Computed values

With hybrid DFT (HSE06), we obtain for a pair made of substitutional Al on the Zr site and substitutional W on the Hf site in ordered Hf0.5Zr0.5O2 (No. 7) (polar orthorhombic phase, Hf and Zr in alternate (001) planes, charge -1, spin 1, about C1 symmetry, nucleus: Hf with 7 O at 2.05 to 2.25 Å, 3.53 Å from the atom with the most spin) (remark: hardly checked against measurements for such a metal; the isotropic part lacks core polarization) an isotropic ¹⁷⁷Hf hyperfine coupling a of 4.73 MHz and an axial ¹⁷⁷Hf hyperfine coupling b (A∥ = a + 2b) of 0.31 MHz.
Calculations on substitutional La on the In site in cubic InAs (No. 216) (charge-neutral) with DFT (PBEsol) (remark: from a small supercell, whose images affect the defect strongly; the host's gap nearly or wholly closes in this functional) yield an on-site force constant of La (in any direction) of 7.7 eV/Å².
Calculations on a vacancy of N in BN (F-43m) (net spin 1 μB at charge 0 and 0 μB at charge -1) with HISS (remark: a lower electronic state was found; such barriers missed their lab check, and real ones can be far lower) yield a classical capture barrier from the configuration-coordinate curves (electron capture at charge 0) of 0.00 eV, a Marcus capture barrier (electron capture at charge 0) of 0.01 eV and a Marcus capture barrier (hole capture at charge -1) of 1.85 eV.
Calculations on a Cl atom (bonded to Hf of the surface; accepting an H bond from O) of reacted SiMeCl3 (split into CH3Cl2Si (on Hf and O) and Cl (on Hf)) on OH-terminated m-HfO2(-111) (terminal OH: 2.3 nm⁻², bridging OH: 2.3 nm⁻²) (surface coverage 0.76 nm⁻²) with PBEsol ΔSCF on r²SCAN+rVV10 geometries (remark: its lab check passed, but had no case like this; other products may be lower) yield a core-level Cl 2p3/2 binding energy (from the vacuum level of the adsorbate-free surface, calibrated to one measured line) of 202.95 eV.
With LAK ΔSCF on r²SCAN geometries, we obtain for an In atom (neighbours O at 2.11, 2.21, 2.22, 2.23, 2.45 and 2.51 Å; H at 1.92 Å; nearest metal In at 3.33 Å; 1.92 Å from the defect) at an O vacancy with one H 3.8 Å away (charge -1; as H on metal; the missing O was bonded to 3 In; the metals nearest to the vacant site are In at 1.8 Å, In at 1.9 Å, In at 2.2 Å, In at 3.5 Å and In at 3.5 Å) in amorphous In2O3 (remark: not checked against measurements; a learned potential made the glass; it may ionize in a larger cell; metals trap two of the electrons, and in HSE06 such forms are almost never as stable as charge +1; without the cell's charged background, about 0.2 eV higher per unit of positive charge) a core-level In 3d binding-energy shift (relative to its element's mean in the defect-free film) of -0.02 eV.
With DFT (r2SCAN), we obtain for substitutional Hg on the Mg site in periclase (MgO) (overall spin moment 1 μB when the defect charge is -1, 0 μB when it is -2) (remark: such values missed their lab check) an emission width at 0 K (hole capture at charge -2) of 0.67 eV.
With rev-vdW-DF2//r²SCAN+rVV10, we obtain for the etch step (*O)3Si(OH) + HF(g) + H2O(g) → (*O)2SiF(OH) + *OH + H2O(g) (HF breaking the Si-O back bond, with H2O as the proton's relay) on OH-terminated a-SiO2, 4.1 OH/nm² (Si site with initial Si–O bond lengths of 1.60, 1.63, 1.64 and 1.64 Å, cell area 1.45 nm²) (remark: r2SCAN+rVV10 missed its lab check on barriers; a higher saddle may lie on the way; one patch of a glass that a learned potential made; one site of one small amorphous model; the surface is metastable, as it has a lower form) an activation barrier (from the adsorbed state) of 1.10 eV, a transition-state energy (relative to the separated reactants) of -0.25 eV and a reverse barrier (from the adsorbed products) of 0.32 eV.
With DFT (r2SCAN), we obtain for substitutional Ca on the Nb site in tetragonal niobium nitride (Nb4N3) (No. 139) (lowest-energy inequivalent site, rich limits bounded by the elemental phases or spontaneous vacancy formation, competing compounds not considered) (remark: not checked against measurements) a solution energy (Nb-rich, Ca from bulk Ca) of 0.22 eV and a solution energy (N-rich, Ca from bulk Ca) of -1.41 eV.
With transition-state theory on rev-vdW-DF2, we obtain for a single Ir atom adsorbed on the pristine β-Mo2N(001) surface (remark: the same calculation in r2SCAN+rVV10 missed its lab check on barriers; the adatom is metastable, as it's lower once it enters or rearranges the surface) a rate per path of hopping in the easiest direction (25 °C) of 1.1e-12 s⁻¹, a rate per path of hopping in the easiest direction (100 °C) of 7.3e-08 s⁻¹, a rate per path of hopping in the easiest direction (250 °C) of 0.022 s⁻¹ and a rate per path of hopping in the easiest direction (400 °C) of 24 s⁻¹.
With hybrid DFT (HSE06), we obtain for interstitial H in amorphous In-Hf oxide (In:Hf = 5:1) (mean over 4 sites with 2 In + 1 Hf around the hydroxyl's O, Fermi level at the conduction band minimum, against ½H2) (remark: a learned potential made the glass; not checked against measurements) a formation energy (charge +1) of -0.71 eV.
Calculations on the recoil ejection of Ir from the surface of clean (111) surface of iridium (kick along the outward normal to the outermost Ir, 9 Ir-Ir bonds to the surface, 0.76 nm² cell at 0 K) with r²SCAN molecular dynamics (remark: this method missed its lab check on differences between elements' cohesive energies; from the kinematics of one elastic head-on hit from behind, so not a sputtering threshold) yield a minimum He ion energy to give the threshold recoil of 117 eV, a minimum Ne ion energy to give the threshold recoil of 27.2 eV, a minimum Ar ion energy to give the threshold recoil of 16.4 eV, a minimum Kr ion energy to give the threshold recoil of 11.0 eV, a minimum Xe ion energy to give the threshold recoil of 9.68 eV and a minimum electron energy to give the threshold recoil of 537 keV.
With optB88-vdW on rev-vdW-DF2 geometries, we obtain for an ordered monolayer of the alcohol C10H5F17O (R-OH → RO* + H*, R = 1H,1H,2H,2H-perfluorodecyl, H* on a surface anion) on unmodified ZrO2(-111) in the monoclinic phase (coverage 3.38 molecules nm⁻², 3 per surface cell) (remark: this kind of calculation missed its lab check; such changes were mostly too negative; protons moved, so the layer isn't quite the equation's product) a change in work function on coating (the step in the vacuum level, with no band bending) of 0.02 eV.